Relaxed structures from a DFT study of these cases:
- tris(tert-butoxy)(hydroxy)silane adsorbed on a full inhibitor layer of aniline (bound by aniline → C6H6N* + ½ H2; 2.7 per nm²) on bare W(110)
- the reaction [C6H6N]* + Si(OH)(OtBu)3 → OH* + [C6H6N]Si(OtBu)3* (Si(OH)(OtBu)3 = tris(tert-butoxy)(hydroxy)silane) at a full inhibitor layer of aniline (bound by aniline → C6H6N* + ½ H2; 2.7 per nm²) on bare W(110)
- the reaction Si(OH)(OtBu)3 → Si(OtBu)3* + OH* (Si(OH)(OtBu)3 = tris(tert-butoxy)(hydroxy)silane) at a full inhibitor layer of aniline (bound by aniline → C6H6N* + ½ H2; 2.7 per nm²) on bare W(110)
- the reaction Si(OH)(OtBu)3 → Si(OH)(OtBu)2* + OtBu* (Si(OH)(OtBu)3 = tris(tert-butoxy)(hydroxy)silane) at a full inhibitor layer of aniline (bound by aniline → C6H6N* + ½ H2; 2.7 per nm²) on bare W(110)
- tris(tert-butoxy)(hydroxy)silane adsorbed on a full inhibitor layer of aniline (bound by aniline → C6H6N* + ½ H2; 2.7 per nm²), less one molecule per cell, on bare W(110)
- the reaction [C6H6N]* + Si(OH)(OtBu)3 → OH* + [C6H6N]Si(OtBu)3* (Si(OH)(OtBu)3 = tris(tert-butoxy)(hydroxy)silane) at a full inhibitor layer of aniline (bound by aniline → C6H6N* + ½ H2; 2.7 per nm²), less one molecule per cell, on bare W(110)
- the reaction Si(OH)(OtBu)3 → Si(OH)(OtBu)2* + OtBu* (Si(OH)(OtBu)3 = tris(tert-butoxy)(hydroxy)silane) at a full inhibitor layer of aniline (bound by aniline → C6H6N* + ½ H2; 2.7 per nm²), less one molecule per cell, on bare W(110)
- the reaction Si(OH)(OtBu)3 → Si(OtBu)3* + OH* (Si(OH)(OtBu)3 = tris(tert-butoxy)(hydroxy)silane) at a full inhibitor layer of aniline (bound by aniline → C6H6N* + ½ H2; 2.7 per nm²), less one molecule per cell, on bare W(110)

They can include metastable forms and reference structures, such as a clean host or a free molecule. Learned potentials proposed many of the starting structures, and made any amorphous part.

A slab (C30H46N3O4SiW84), relaxed in r2SCAN+rVV10 with the first 42 atoms held:
168
Lattice="12.9382 0 0 -5.9863 11.47 0 0 0 27.5" pbc="T T F"
W 3.862 0.273 6
W 11.586 0.819 6
W 6.373 1.365 6
W 1.159 1.912 6
W 8.883 2.458 6
W 3.669 3.004 6
W -1.545 3.55 6
W 6.179 4.096 6
W 0.965 4.643 6
W 8.69 5.189 6
W 3.476 5.735 6
W -1.738 6.281 6
W 5.986 6.827 6
W 0.772 7.374 6
W 8.497 7.92 6
W 3.283 8.466 6
W -1.931 9.012 6
W 5.793 9.558 6
W 0.579 10.104 6
W -4.635 10.651 6
W 3.09 11.197 6
W 0 0 8.235
W 7.724 0.546 8.235
W 2.51 1.092 8.235
W 10.235 1.639 8.235
W 5.021 2.185 8.235
W -0.193 2.731 8.235
W 7.531 3.277 8.235
W 2.317 3.823 8.235
W 10.042 4.37 8.235
W 4.828 4.916 8.235
W -0.386 5.462 8.235
W 7.338 6.008 8.235
W 2.124 6.554 8.235
W -3.09 7.101 8.235
W 4.635 7.647 8.235
W -0.579 8.193 8.235
W 7.145 8.739 8.235
W 1.931 9.285 8.235
W -3.283 9.832 8.235
W 4.441 10.378 8.235
W -0.772 10.924 8.235
W 3.872 0.273 10.429
W 3.292 8.455 10.431
W 0.588 10.095 10.439
W 3.122 11.166 10.418
W 11.593 0.847 10.462
W 6.359 1.357 10.46
W 1.145 1.926 10.533
W 8.887 2.458 10.475
W 3.644 3.006 10.475
W -1.549 3.578 10.481
W 6.211 4.085 10.463
W 0.952 4.647 10.523
W 8.693 5.176 10.476
W 3.466 5.74 10.467
W -1.74 6.299 10.511
W 5.999 6.82 10.467
W 0.738 7.375 10.476
W 8.487 7.913 10.478
W -1.925 9.03 10.457
W 5.811 9.553 10.512
W -4.635 10.664 10.486
W 7.845 0.512 12.576
W 10.267 1.689 12.59
W 5.043 2.16 12.632
W 4.854 4.864 12.623
W 2.127 6.558 12.568
W -3.156 7.142 12.603
W -3.27 9.819 12.586
W 4.414 10.412 12.583
W 2.657 1.035 12.7
W -0.198 2.806 12.705
W 7.529 3.268 12.704
W 10.019 4.362 12.672
W 7.326 6.003 12.733
W 4.63 7.626 12.72
W -0.586 8.279 12.702
W 7.088 8.751 12.692
W 1.944 9.24 12.661
W -0.69 10.914 12.708
W 12.829 0.03 12.824
W 2.305 3.883 12.795
W -0.58 5.515 12.858
N 6.29 2.188 14.347
N 1.114 3.021 14.373
N 2.584 5.562 14.353
O -0.375 7.033 14.396
C 6.604 0.791 14.542
C 1.114 1.622 14.609
C 3.951 5.969 14.578
C -5.068 10.333 14.581
C -3.691 10.957 14.56
C 8.006 0.483 14.729
C 2.419 10.546 14.668
C 2.383 0.942 14.807
C 4.877 4.873 14.799
H 0.521 7.098 14.759
C 1.449 9.486 14.844
C 0.023 9.882 14.796
C 6.291 5.201 14.859
C 6.743 6.552 14.927
C 4.337 7.333 14.894
C 5.75 7.634 14.872
H 7.867 9.28 14.883
C -0.4 11.269 14.853
C -0.134 1.024 14.99
H 3.436 10.351 15.034
H -2.921 10.393 15.091
C 6.737 11.096 15.074
H 8.623 1.2 15.239
H 6.029 2.676 15.204
H 0.856 3.603 15.169
H 1.974 5.494 15.169
H -2.222 8.195 15.18
H 12.019 1.683 15.329
H 8.948 3.189 15.32
H 4.499 3.995 15.314
H 6.956 4.458 15.279
H -3.656 7.192 15.257
H -0.65 9.201 15.296
H 4.713 0.084 15.428
H 3.631 8.013 15.351
H 6.024 8.556 15.371
H 7.623 6.729 15.529
H 1.71 8.68 15.529
H 5.88 10.607 15.519
H 3.061 1.341 15.558
Si -1.224 4.861 15.695
C -3.022 7.868 15.839
H 10.311 0.964 16.066
H -3.61 8.733 16.144
O 0.391 5.05 16.22
O -1.614 3.378 16.382
C 8.896 3.367 16.401
H 2.688 3.721 16.508
H 8.783 4.441 16.553
O -2.133 5.814 16.691
H 8.019 2.857 16.807
H 2.709 6.231 16.899
H -0.447 7.844 16.919
C 10.284 1.362 17.081
C 10.165 2.884 17.088
C -2.481 7.141 17.051
H 1.385 2.73 17.197
C 1.997 3.623 17.346
C 1.112 4.86 17.483
H 9.439 0.909 17.603
H 11.208 1.066 17.583
C -1.282 7.897 17.617
C 1.976 6.1 17.697
H 8.5 6.495 17.729
H 1.358 6.996 17.757
H -1.539 8.949 17.766
C -3.57 7.032 18.118
H 2.582 3.487 18.258
H -3.891 8.027 18.432
C 10.12 3.337 18.549
H -0.33 3.71 18.573
H 10.215 4.416 18.619
H 2.53 6.005 18.634
H -0.966 7.486 18.577
C 0.182 4.661 18.664
H -0.564 5.45 18.727
H 9.157 3.043 18.974
H -3.198 6.5 18.995
H 10.9 2.864 19.145
H 0.768 4.656 19.585

A slab (C30H46N3O4SiW84), relaxed in r2SCAN+rVV10 with the first 42 atoms held:
168
Lattice="12.9382 0 0 -5.9863 11.47 0 0 0 27.5" pbc="T T F"
W 3.862 0.273 6
W 11.586 0.819 6
W 6.373 1.365 6
W 1.159 1.912 6
W 8.883 2.458 6
W 3.669 3.004 6
W -1.545 3.55 6
W 6.179 4.096 6
W 0.965 4.643 6
W 8.69 5.189 6
W 3.476 5.735 6
W -1.738 6.281 6
W 5.986 6.827 6
W 0.772 7.374 6
W 8.497 7.92 6
W 3.283 8.466 6
W -1.931 9.012 6
W 5.793 9.558 6
W 0.579 10.104 6
W -4.635 10.651 6
W 3.09 11.197 6
W 0 0 8.235
W 7.724 0.546 8.235
W 2.51 1.092 8.235
W 10.235 1.639 8.235
W 5.021 2.185 8.235
W -0.193 2.731 8.235
W 7.531 3.277 8.235
W 2.317 3.823 8.235
W 10.042 4.37 8.235
W 4.828 4.916 8.235
W -0.386 5.462 8.235
W 7.338 6.008 8.235
W 2.124 6.554 8.235
W -3.09 7.101 8.235
W 4.635 7.647 8.235
W -0.579 8.193 8.235
W 7.145 8.739 8.235
W 1.931 9.285 8.235
W -3.283 9.832 8.235
W 4.441 10.378 8.235
W -0.772 10.924 8.235
W 3.872 0.273 10.429
W 3.293 8.455 10.432
W 0.587 10.094 10.441
W 3.122 11.166 10.419
W 11.593 0.845 10.462
W 6.359 1.356 10.46
W 1.145 1.927 10.53
W 8.886 2.456 10.476
W 3.643 3.008 10.473
W -1.548 3.578 10.482
W 6.209 4.083 10.462
W 0.952 4.65 10.525
W 8.693 5.173 10.471
W 3.466 5.743 10.467
W -1.739 6.299 10.511
W 6 6.819 10.464
W 0.737 7.377 10.48
W 8.488 7.913 10.476
W -1.926 9.032 10.457
W 5.811 9.552 10.513
W -4.634 10.664 10.487
W 7.848 0.511 12.583
W 10.268 1.687 12.591
W 5.04 2.163 12.63
W 4.853 4.863 12.622
W 2.131 6.562 12.572
W -3.151 7.14 12.594
W -3.271 9.815 12.591
W 4.416 10.411 12.584
W 2.653 1.038 12.691
W -0.195 2.801 12.699
W 7.526 3.266 12.704
W 10.021 4.364 12.668
W 7.333 5.998 12.722
W 4.637 7.626 12.723
W -0.599 8.282 12.715
W 7.092 8.751 12.694
W 1.944 9.241 12.662
W -0.69 10.918 12.706
W 12.826 0.023 12.827
W 2.305 3.889 12.795
W -0.582 5.516 12.868
N 6.28 2.183 14.347
N 1.11 3.037 14.371
N 2.603 5.579 14.36
O -0.361 7.035 14.401
C 6.59 0.784 14.54
C 1.116 1.639 14.609
C 3.975 5.978 14.576
C -5.051 10.339 14.603
C -3.685 10.978 14.552
C 7.992 0.478 14.737
H 0.545 7.11 14.738
C 2.402 10.542 14.68
C 2.387 0.962 14.8
C 4.892 4.872 14.798
C 1.432 9.48 14.843
C 0.004 9.875 14.783
C -0.417 11.264 14.849
C 6.309 5.184 14.853
C 6.779 6.527 14.912
C 4.379 7.338 14.893
C 5.8 7.623 14.859
H 7.906 9.297 14.935
C -0.129 1.034 14.99
H 3.417 10.345 15.048
H -2.9 10.415 15.057
C 6.749 11.105 15.082
H 6.021 2.671 15.204
H 0.837 3.619 15.162
H 2.002 5.509 15.183
H 8.603 1.195 15.256
H 12.017 1.688 15.324
H 8.954 3.225 15.312
H 4.505 4.001 15.319
H 6.969 4.432 15.263
H -2.486 8.153 15.278
H -0.681 9.192 15.267
H 4.699 0.081 15.428
H 3.687 8.019 15.374
H 6.084 8.54 15.362
H 3.071 1.363 15.543
H 7.701 6.684 15.456
H 1.692 8.675 15.53
H 5.894 10.615 15.53
Si -1.207 4.923 15.726
H 10.307 1.029 16.076
H -3.994 7.739 16.1
O 0.413 5.07 16.259
C -2.987 8.125 16.251
O -1.622 3.447 16.41
C 8.894 3.429 16.388
H 2.636 3.572 16.483
H 8.791 4.508 16.518
H -3.072 9.14 16.644
O -2.124 5.933 16.662
H -0.205 7.781 16.737
H 8.007 2.935 16.796
H 2.855 6.008 16.943
C 10.273 1.427 17.091
H 1.269 2.645 17.141
C 10.15 2.949 17.097
C -2.242 7.238 17.227
C 1.937 3.49 17.318
C 1.141 4.78 17.5
H 9.426 0.972 17.608
H 11.194 1.133 17.599
C -0.891 7.852 17.578
C 2.109 5.938 17.736
H 1.583 6.889 17.804
H -1.017 8.907 17.831
H 2.511 3.287 18.225
H 8.906 6.617 18.274
H -0.441 7.356 18.436
C -3.079 7.102 18.499
C 10.082 3.407 18.554
H -0.326 3.664 18.594
H 10.175 4.486 18.618
C 0.214 4.599 18.69
H 2.648 5.777 18.672
H -0.512 5.404 18.771
H -3.283 8.09 18.918
H 9.113 3.117 18.967
H 10.853 2.939 19.166
H -2.557 6.515 19.255
H 0.806 4.568 19.607

A slab (C30H46N3O4SiW84), relaxed in r2SCAN+rVV10 with the first 42 atoms held:
168
Lattice="12.9382 0 0 -5.9863 11.47 0 0 0 27.5" pbc="T T F"
W 3.862 0.273 6
W 11.586 0.819 6
W 6.373 1.365 6
W 1.159 1.912 6
W 8.883 2.458 6
W 3.669 3.004 6
W -1.545 3.55 6
W 6.179 4.096 6
W 0.965 4.643 6
W 8.69 5.189 6
W 3.476 5.735 6
W -1.738 6.281 6
W 5.986 6.827 6
W 0.772 7.374 6
W 8.497 7.92 6
W 3.283 8.466 6
W -1.931 9.012 6
W 5.793 9.558 6
W 0.579 10.104 6
W -4.635 10.651 6
W 3.09 11.197 6
W 0 0 8.235
W 7.724 0.546 8.235
W 2.51 1.092 8.235
W 10.235 1.639 8.235
W 5.021 2.185 8.235
W -0.193 2.731 8.235
W 7.531 3.277 8.235
W 2.317 3.823 8.235
W 10.042 4.37 8.235
W 4.828 4.916 8.235
W -0.386 5.462 8.235
W 7.338 6.008 8.235
W 2.124 6.554 8.235
W -3.09 7.101 8.235
W 4.635 7.647 8.235
W -0.579 8.193 8.235
W 7.145 8.739 8.235
W 1.931 9.285 8.235
W -3.283 9.832 8.235
W 4.441 10.378 8.235
W -0.772 10.924 8.235
W 3.875 0.272 10.433
W 6.202 4.083 10.447
W 3.283 8.456 10.429
W 0.585 10.094 10.44
W 3.12 11.167 10.412
W 11.598 0.845 10.467
W 6.37 1.379 10.465
W 1.155 1.92 10.52
W 8.893 2.473 10.499
W 3.648 3.011 10.475
W -1.549 3.586 10.486
W 0.961 4.639 10.501
W 8.69 5.154 10.502
W 3.466 5.736 10.461
W -1.753 6.282 10.503
W 5.995 6.821 10.46
W 0.735 7.383 10.456
W 8.495 7.918 10.467
W -1.927 9.032 10.467
W 5.81 9.554 10.516
W -4.634 10.653 10.496
W 7.84 0.518 12.563
W 10.3 1.672 12.566
W 5.052 2.168 12.632
W 4.864 4.87 12.632
W 7.306 6.04 12.636
W 2.102 6.532 12.557
W -3.143 7.133 12.596
W -3.29 9.811 12.612
W 4.406 10.412 12.583
W 2.651 1.042 12.696
W -0.169 2.786 12.67
W 4.588 7.659 12.687
W -0.614 8.268 12.68
W 1.928 9.233 12.662
W -0.689 10.93 12.7
W 12.828 0.012 12.827
W 2.297 3.888 12.811
W 10.016 4.39 12.808
W -0.518 5.526 12.755
W 7.091 8.698 12.753
W 7.559 3.233 12.868
N 6.234 2.182 14.373
N 1.075 3.025 14.385
N 2.604 5.581 14.369
O 8.864 3.523 14.52
C 6.594 0.796 14.553
C 1.106 1.631 14.623
C 3.956 6.045 14.557
C -5.021 10.314 14.637
C 2.429 10.569 14.62
C -3.667 10.979 14.576
C 8.009 0.501 14.7
C 6.345 5.435 14.668
O -0.119 7.094 14.652
H 0.841 7.3 14.692
C 2.382 0.968 14.81
C 4.944 5.009 14.778
C 6.727 6.85 14.78
C 5.646 7.834 14.848
C 1.468 9.501 14.834
C 0.036 9.884 14.751
C -0.398 11.263 14.849
C 4.266 7.424 14.867
C -0.126 0.999 15.001
H 7.946 9.283 15.002
H 3.451 10.386 14.986
H 7.045 4.752 15.117
H -2.874 10.437 15.087
C 6.767 11.074 15.09
H 8.668 1.216 15.157
H 5.927 2.651 15.22
H 0.753 3.601 15.165
H 2.041 5.473 15.209
H -0.653 9.184 15.2
H 11.984 1.614 15.307
H 3.514 8.068 15.301
H 4.713 0.065 15.429
H 4.667 4.177 15.422
H 7.595 7.055 15.393
H 5.856 8.757 15.371
H 3.075 1.387 15.534
Si -0.825 5.784 15.533
H 5.911 10.59 15.537
H 9.385 5.693 15.6
H -2.536 8.449 15.569
H 1.732 8.769 15.6
H 11.092 3.342 15.795
C 8.965 3.611 15.979
H 10.2 1.838 16.127
O 0.432 4.925 16.244
C 10.261 2.906 16.355
C 9.009 5.07 16.412
H 2.734 3.755 16.547
H -3.851 7.728 16.494
H 7.686 1.908 16.629
C -2.95 8.337 16.576
H 6.882 3.498 16.66
H 8.024 5.435 16.704
C 7.828 2.972 16.794
O -1.414 6.488 16.911
H -3.241 9.319 16.954
H 2.727 6.209 17.055
H -0.153 8.807 17.051
H 1.502 2.706 17.266
H 9.675 5.177 17.261
H 10.458 3.011 17.424
C 2.064 3.633 17.401
C 1.119 4.824 17.529
C -1.96 7.672 17.515
H 1.26 6.973 17.699
H 8.106 3.11 17.842
C 1.91 6.103 17.773
C -0.812 8.607 17.894
H -1.206 9.563 18.248
H 2.668 3.542 18.306
H -0.485 3.686 18.404
C 0.127 4.556 18.649
H 9.383 6.658 18.607
H -0.222 8.167 18.7
H -0.528 5.407 18.808
H 2.351 6.088 18.773
C -2.682 7.276 18.805
H -3.018 8.181 19.315
H -2.013 6.74 19.479
H 0.671 4.342 19.572

A slab (C30H46N3O4SiW84), relaxed in r2SCAN+rVV10 with the first 42 atoms held:
168
Lattice="12.9382 0 0 -5.9863 11.47 0 0 0 27.5" pbc="T T F"
W 3.862 0.273 6
W 11.586 0.819 6
W 6.373 1.365 6
W 1.159 1.912 6
W 8.883 2.458 6
W 3.669 3.004 6
W -1.545 3.55 6
W 6.179 4.096 6
W 0.965 4.643 6
W 8.69 5.189 6
W 3.476 5.735 6
W -1.738 6.281 6
W 5.986 6.827 6
W 0.772 7.374 6
W 8.497 7.92 6
W 3.283 8.466 6
W -1.931 9.012 6
W 5.793 9.558 6
W 0.579 10.104 6
W -4.635 10.651 6
W 3.09 11.197 6
W 0 0 8.235
W 7.724 0.546 8.235
W 2.51 1.092 8.235
W 10.235 1.639 8.235
W 5.021 2.185 8.235
W -0.193 2.731 8.235
W 7.531 3.277 8.235
W 2.317 3.823 8.235
W 10.042 4.37 8.235
W 4.828 4.916 8.235
W -0.386 5.462 8.235
W 7.338 6.008 8.235
W 2.124 6.554 8.235
W -3.09 7.101 8.235
W 4.635 7.647 8.235
W -0.579 8.193 8.235
W 7.145 8.739 8.235
W 1.931 9.285 8.235
W -3.283 9.832 8.235
W 4.441 10.378 8.235
W -0.772 10.924 8.235
W 3.877 0.272 10.429
W 6.196 4.082 10.446
W 3.28 8.451 10.443
W 0.589 10.1 10.425
W 3.12 11.165 10.411
W 11.595 0.843 10.467
W 6.367 1.386 10.458
W 1.154 1.922 10.517
W 8.891 2.47 10.49
W 3.647 3.012 10.47
W -1.539 3.594 10.494
W 0.961 4.643 10.511
W 8.691 5.156 10.489
W 3.455 5.743 10.475
W -1.761 6.28 10.489
W 5.993 6.823 10.456
W 0.734 7.381 10.471
W 8.494 7.921 10.463
W -1.923 9.028 10.474
W 5.809 9.553 10.513
W -4.632 10.649 10.496
W 7.838 0.538 12.552
W 10.295 1.677 12.561
W 5.052 2.161 12.64
W 4.872 4.865 12.624
W 7.327 6.04 12.611
W 2.058 6.538 12.64
W -3.117 7.11 12.61
W -3.281 9.805 12.614
W 4.397 10.424 12.589
W 2.649 1.041 12.683
W -0.177 2.791 12.682
W 4.589 7.653 12.683
W -0.63 8.233 12.654
W 1.917 9.226 12.685
W -0.679 10.951 12.691
W 12.828 0.012 12.81
W 2.326 3.883 12.8
W 10.016 4.389 12.761
W -0.505 5.57 12.845
W 7.091 8.696 12.758
W 7.539 3.238 12.874
N 2.723 5.499 14.348
N 6.191 2.133 14.395
N 1.098 3.051 14.373
C 6.582 0.744 14.535
O 8.894 3.528 14.463
C 4.057 6.013 14.537
C 2.528 10.648 14.516
C 1.128 1.655 14.597
C 0.198 9.786 14.613
C -4.999 10.327 14.638
C -3.653 11 14.565
C 8.016 0.542 14.67
C 6.453 5.468 14.658
C 2.4 0.986 14.797
C 5.068 5.008 14.773
C 6.798 6.897 14.75
C 5.689 7.85 14.827
C 1.647 9.523 14.8
C -0.365 11.139 14.809
C 4.319 7.403 14.854
H 3.573 10.526 14.865
C -0.106 1.019 14.969
H -0.429 8.974 15.005
H 7.976 9.31 15.033
H 7.178 4.819 15.116
H 1.369 7.37 15.121
H -2.855 10.46 15.067
C 6.79 11.095 15.074
H 8.623 1.278 15.163
H 0.744 3.613 15.166
H 2.184 5.455 15.207
H 12.011 1.632 15.297
H 5.881 2.578 15.254
H 3.564 8.007 15.335
H 4.802 4.181 15.426
H 7.671 7.124 15.351
H 5.873 8.772 15.362
H 3.104 1.409 15.508
H 9.654 5.66 15.503
H 5.935 10.616 15.53
H -1.186 11.311 15.5
Si -0.284 6.03 15.632
H -2.494 8.607 15.632
H 1.928 8.913 15.65
H 11.149 3.32 15.785
C 9.03 3.636 15.928
H 10.205 1.819 16.03
O 1.026 7.015 15.955
C 10.292 2.877 16.292
C 9.193 5.096 16.316
O 0.177 4.575 16.384
H 7.69 2.011 16.636
H 6.936 3.623 16.596
H 8.244 5.559 16.584
H -3.75 7.865 16.62
H 2.787 3.995 16.702
O -1.37 6.603 16.747
C -2.844 8.473 16.658
C 7.865 3.077 16.757
H -0.169 9.145 16.938
H 1.145 2.178 17.066
H -3.1 9.445 17.089
H 9.861 5.169 17.167
H 10.464 2.943 17.368
H 2.512 5.629 17.354
C 2.342 4.565 17.523
C -1.779 7.759 17.479
C 0.851 4.255 17.634
H 8.141 3.246 17.801
C -0.622 8.7 17.819
H -0.386 2.493 17.897
C 0.671 2.757 17.859
H 2.848 4.274 18.446
H 0.161 8.171 18.362
H -0.998 9.505 18.455
H -3.21 6.585 18.627
H 0.384 6.091 18.668
H 1.132 2.469 18.806
H -0.838 4.826 18.841
C 0.233 5.021 18.789
C -2.406 7.3 18.8
H -2.83 8.165 19.314
H -1.665 6.847 19.456
H 0.695 4.706 19.728

A slab (C18H18N3W84), relaxed in r2SCAN+rVV10 with the first 42 atoms held:
123
Lattice="12.9382 0 0 -5.9863 11.47 0 0 0 22.5" pbc="T T F"
W 3.862 0.273 6
W 11.586 0.819 6
W 6.373 1.365 6
W 1.159 1.912 6
W 8.883 2.458 6
W 3.669 3.004 6
W -1.545 3.55 6
W 6.179 4.096 6
W 0.965 4.643 6
W 8.69 5.189 6
W 3.476 5.735 6
W -1.738 6.281 6
W 5.986 6.827 6
W 0.772 7.374 6
W 8.497 7.92 6
W 3.283 8.466 6
W -1.931 9.012 6
W 5.793 9.558 6
W 0.579 10.104 6
W -4.635 10.651 6
W 3.09 11.197 6
W 0 0 8.235
W 7.724 0.546 8.235
W 2.51 1.092 8.235
W 10.235 1.639 8.235
W 5.021 2.185 8.235
W -0.193 2.731 8.235
W 7.531 3.277 8.235
W 2.317 3.823 8.235
W 10.042 4.37 8.235
W 4.828 4.916 8.235
W -0.386 5.462 8.235
W 7.338 6.008 8.235
W 2.124 6.554 8.235
W -3.09 7.101 8.235
W 4.635 7.647 8.235
W -0.579 8.193 8.235
W 7.145 8.739 8.235
W 1.931 9.285 8.235
W -3.283 9.832 8.235
W 4.441 10.378 8.235
W -0.772 10.924 8.235
W 0.756 7.399 10.444
W 3.289 8.442 10.446
W 0.589 10.101 10.428
W 3.118 11.164 10.419
W 3.865 0.278 10.458
W 11.595 0.849 10.465
W 6.349 1.364 10.461
W 1.144 1.91 10.514
W 8.877 2.454 10.471
W 3.636 3.007 10.479
W -1.546 3.561 10.458
W 6.203 4.077 10.472
W 0.956 4.639 10.498
W 8.689 5.174 10.463
W 3.464 5.747 10.48
W -1.748 6.296 10.466
W 5.999 6.813 10.469
W 8.494 7.922 10.49
W -1.928 9.036 10.486
W 5.809 9.547 10.511
W -4.622 10.665 10.508
W 7.848 0.516 12.585
W 10.229 1.68 12.597
W 9.989 4.385 12.595
W 4.87 4.848 12.634
W -0.441 5.524 12.594
W -3.102 7.131 12.632
W -0.611 8.206 12.649
W -3.273 9.809 12.635
W 4.419 10.414 12.579
W 5.041 2.148 12.663
W 7.519 3.256 12.717
W 2.31 3.866 12.738
W 7.359 6.001 12.718
W 2.07 6.552 12.667
W 4.63 7.61 12.72
W 7.083 8.739 12.733
W 1.934 9.224 12.671
W -0.671 10.924 12.702
W 2.612 1.128 12.755
W -0.275 2.823 12.781
W 6.861 11.445 12.761
N 6.26 2.066 14.384
N 2.658 5.524 14.408
C 6.628 0.664 14.54
C 4.038 5.942 14.593
C -3.695 11.068 14.584
C 8.058 0.435 14.739
C 0.19 9.695 14.665
C 2.533 10.512 14.654
C 0.316 1.606 14.839
C 1.727 1.976 14.833
N -0.543 2.681 14.834
C 4.978 4.862 14.821
C 5.836 7.633 14.827
C 1.622 9.403 14.828
C -5.112 10.655 14.759
C -0.34 11.064 14.822
C 2.706 0.949 14.945
C 6.394 5.205 14.864
C 6.839 6.561 14.914
C 4.414 7.322 14.878
H -2.961 10.289 14.865
C -0.092 0.235 14.988
H 3.568 10.354 14.993
H -0.468 8.906 15.057
H 11.474 2.511 15.224
H 1.946 2.963 15.236
H 8.635 1.162 15.305
H 6.069 2.551 15.261
H 7.074 4.462 15.271
H 2.096 5.509 15.257
H 6.094 8.57 15.311
H 7.679 9.707 15.269
H 3.648 1.154 15.428
H 4.613 3.989 15.354
H 7.76 6.769 15.445
H 3.734 7.979 15.405
H 11.898 0.019 15.464
H 1.896 8.564 15.457
H -1.135 11.225 15.543

A slab (C30H46N3O4SiW84), relaxed in r2SCAN+rVV10 with the first 42 atoms held:
168
Lattice="12.9382 0 0 -5.9863 11.47 0 0 0 27.5" pbc="T T F"
W 3.862 0.273 6
W 11.586 0.819 6
W 6.373 1.365 6
W 1.159 1.912 6
W 8.883 2.458 6
W 3.669 3.004 6
W -1.545 3.55 6
W 6.179 4.096 6
W 0.965 4.643 6
W 8.69 5.189 6
W 3.476 5.735 6
W -1.738 6.281 6
W 5.986 6.827 6
W 0.772 7.374 6
W 8.497 7.92 6
W 3.283 8.466 6
W -1.931 9.012 6
W 5.793 9.558 6
W 0.579 10.104 6
W -4.635 10.651 6
W 3.09 11.197 6
W 0 0 8.235
W 7.724 0.546 8.235
W 2.51 1.092 8.235
W 10.235 1.639 8.235
W 5.021 2.185 8.235
W -0.193 2.731 8.235
W 7.531 3.277 8.235
W 2.317 3.823 8.235
W 10.042 4.37 8.235
W 4.828 4.916 8.235
W -0.386 5.462 8.235
W 7.338 6.008 8.235
W 2.124 6.554 8.235
W -3.09 7.101 8.235
W 4.635 7.647 8.235
W -0.579 8.193 8.235
W 7.145 8.739 8.235
W 1.931 9.285 8.235
W -3.283 9.832 8.235
W 4.441 10.378 8.235
W -0.772 10.924 8.235
W 3.289 8.451 10.435
W 0.59 10.099 10.423
W 3.113 11.165 10.42
W 3.867 0.275 10.454
W 11.593 0.848 10.451
W 6.352 1.36 10.46
W 1.143 1.916 10.525
W 8.881 2.455 10.462
W 3.641 3.003 10.478
W -1.526 3.596 10.497
W 6.207 4.078 10.47
W 0.958 4.64 10.51
W 8.692 5.174 10.466
W 3.466 5.744 10.472
W -1.753 6.295 10.46
W 6 6.819 10.469
W 0.741 7.367 10.471
W 8.485 7.923 10.483
W -1.93 9.033 10.48
W 5.808 9.554 10.514
W -4.623 10.668 10.511
W 7.834 0.517 12.587
W 10.215 1.683 12.572
W 9.997 4.39 12.602
W 4.873 4.857 12.624
W 2.111 6.555 12.606
W -3.113 7.127 12.61
W -0.627 8.237 12.613
W -3.283 9.811 12.624
W 4.419 10.43 12.58
W 5.049 2.15 12.655
W -0.234 2.819 12.738
W 7.532 3.252 12.715
W 2.331 3.848 12.735
W 7.361 6.006 12.719
W 4.628 7.626 12.712
W 7.079 8.736 12.725
W 1.935 9.221 12.662
W -0.677 10.923 12.706
W 12.826 0.011 12.781
W 2.629 1.129 12.761
W -0.447 5.545 12.886
N 2.641 5.472 14.348
N 6.275 2.074 14.381
C 6.629 0.666 14.548
C 4 5.931 14.586
C -3.653 11.011 14.592
C 8.051 0.413 14.747
C 0.159 9.699 14.664
C 2.512 10.487 14.678
C -5.073 10.577 14.712
C 0.333 1.51 14.753
C 1.743 1.92 14.816
C 4.985 4.891 14.811
O -0.221 5.637 14.801
C 5.724 7.702 14.846
C 1.587 9.39 14.827
C -0.352 11.074 14.825
H 11.42 2.322 14.926
C 6.387 5.294 14.876
C 6.77 6.672 14.905
C 4.324 7.321 14.874
H -2.913 10.246 14.887
C -0.058 0.142 14.98
C 2.719 0.899 14.954
H 3.541 10.319 15.026
N -0.54 2.588 15.106
H 2.003 5.456 15.143
H -0.507 8.917 15.057
H 7.707 9.615 15.198
H 8.651 1.137 15.287
H 6.091 2.57 15.254
H 1.947 2.895 15.252
H 4.653 3.994 15.324
H 7.087 4.585 15.308
H 5.94 8.644 15.341
H 3.659 1.121 15.433
H -1.011 5.643 15.358
H 7.683 6.93 15.422
H 3.6 7.961 15.358
H 1.844 8.535 15.441
H 5.962 11.41 15.486
H -1.141 11.241 15.55
H 9.151 3.304 15.737
H 9.41 5.772 15.82
H 1.154 6.507 16.637
Si -0.483 3.228 16.769
C 9.152 3.26 16.834
O -1.63 4.37 16.874
H 3.31 5.134 16.928
C 9.406 5.746 16.916
O 0.973 3.872 17.056
H 9.571 2.305 17.158
H 8.116 3.313 17.178
H 1.247 0.472 17.269
H 8.381 5.882 17.267
H -2.921 6.572 17.288
H 6.007 10.761 17.294
C 9.96 4.418 17.399
C 0.924 6.239 17.668
O -0.909 2.014 17.76
H -0.159 6.28 17.785
C 2.972 4.811 17.912
C 1.455 4.854 18.016
H 3.332 3.794 18.084
C 1.085 0.727 18.318
H 1.378 6.977 18.333
C 5.754 11.159 18.274
H 4.685 11.378 18.306
H 1.667 1.621 18.547
C -0.395 0.949 18.59
H 3.419 5.471 18.658
C 10.015 4.373 18.919
H -4.529 11.374 18.932
H 5.97 10.388 19.016
H 10.463 3.44 19.259
H 9.006 4.447 19.33
H -2.337 5.212 19.302
C 1.018 4.47 19.421
H -0.069 4.399 19.485
H 1.456 3.516 19.715
C -0.65 1.329 20.045
H 1.351 5.229 20.131
H 11.217 1.441 20.222
H -0.156 2.262 20.307
H -0.277 0.544 20.704
